According to DFT-LDA, F5SnW (space group C2/c) has a minimum optical phonon frequency ω_min at the Γ point (imaginary modes negative) of -50.95 cm^-1.

According to DFT (PBEsol), HfS2Sn (space group R-3m) has a minimum optical phonon frequency ω_min at the Γ point (imaginary modes negative) of 29.76 cm^-1.

According to PET-MAD-S 1.6 (machine-learned potential), Ca3Sr4 (space group I4/mmm) (remark: doubtful: it relaxed to a cell whose proportions differ from the given one's by over 8%) has a minimum optical phonon frequency ω_min at the Γ point (imaginary modes negative) of 46.80 cm^-1.

According to PET-OMat-S (machine-learned potential), EuHg3 (space group P63/mmc) (remark: not the ground state) has a minimum optical phonon frequency ω_min at the Γ point (imaginary modes negative) of 18.87 cm^-1.

According to PET-OMat-S (machine-learned potential), C4MoSi3 (space group Cm) has a minimum optical phonon frequency ω_min at the Γ point (imaginary modes negative) of 135.2 cm^-1.

At the PET-OMat-S (machine-learned potential) level, Cd4SnS3Te2 (space group R3m) shows a minimum optical phonon frequency ω_min at the Γ point (imaginary modes negative) of -34.93 cm^-1.

According to DFT (PBEsol), ordered K2.5Li0.5Sb (space group R-3m) has a minimum optical phonon frequency ω_min at the Γ point (imaginary modes negative) of 36.68 cm^-1.

At the PET-OMat-S (machine-learned potential) level, ordered In0.2Ga0.8P0.4As0.6 (space group I-4m2) shows a minimum optical phonon frequency ω_min at the Γ point (imaginary modes negative) of 54.70 cm^-1.